Calculated properties

- tetragonal W13PbAs2 in P4/mmm: DFT-r2SCAN average volume per atom 16.9 Å³/atom
- Ni11Pt20Cu4Au4Zn3 in Cmmm, (100) surface: PET-MAD non-dissociative H2O adsorption energy for structures optimised and evaluated with a machine-learning interatomic potential -0.19 eV
- orthorhombic TlSmMo2O8 in Pbcn: r2SCAN+rVV10 ρ 5.90 g/cm^3, energy above the lowest-energy combination of other phases -19 meV per atom
- zircon-type lanthanum orthovanadate: DFT-r2SCAN net magnetic moment μ 0.00 μB/atom
- tetragonal Cu2HgO4 in I4_1/a: DFT-HSE06 calculated E_g^dir 1.61 eV
- orthorhombic LaCu6Ti8O24 in Pmmm: DFT-r2SCAN ρ 5.30 g/cm^3, cohesive energy 5.93 eV per atom
- tetragonal Y5Ag2Bi in I4/mcm: DFT-PBEsol ρ 6.83 g/cm^3, energy above the lowest-energy combination of other phases 15 meV per atom, N(E_F) 0.99 per eV per atom
- BiAsO4 in I41/a, Be on Bi's site: r2SCAN, against HSE06's band edges position of the defect's donor level below E_CBM 3.72 eV, Be acceptor ionization energy 0.66 eV, distance of the deepest charge transition level from the closer band edge 0.66 eV